BaLa2FeN4 [No. 63]
functional: r2SCAN
remark: has imaginary modes; without LO-TO splitting
highest optical phonon frequency at Γ: 657 cm-1

SrCa8Bi6 [R-3]
functional: r2SCAN+rVV10
remark: without LO-TO splitting
highest optical phonon frequency at Γ: 204 cm-1